Ir (iridium) (#225), free-standing (111) slab, 1.11 nm thick,, 5 atomic layers thick, top surface covered by an ordered chlorine overlayer at 7.8 atoms nm⁻², T = 300 K, current ∥ [101̄]
functional: r2SCAN
remark: not checked against measurements; the adsorbed atoms are so close that they probably repel and overlap
width-normalised ballistic conductance for a chemical potential shift of -0.2 eV: 20.9 G₀/nm
width-normalised ballistic conductance for a chemical potential shift of -0.1 eV: 20.8 G₀/nm
width-normalised ballistic conductance for a chemical potential shift of +0.1 eV: 20.3 G₀/nm
width-normalised ballistic conductance for a chemical potential shift of +0.2 eV: 20.6 G₀/nm

Cu (copper) (#225), free-standing (110) slab, 1.77 nm thick,, d = 14 ML, current parallel to [11̄0], T = 300 K
functional: RPBE on rescaled r2SCAN geometries
remark: not checked against measurements
ballistic Landauer conductance per width: 26.5 G₀/nm
Sharvin conductance per unit area: 1.13 ×10¹⁵ S/m²
specific ballistic conductance (G/A) divided by its bulk value: 1.01
electrical conductivity normalized to the bulk value for the same constant relaxation time: 0.956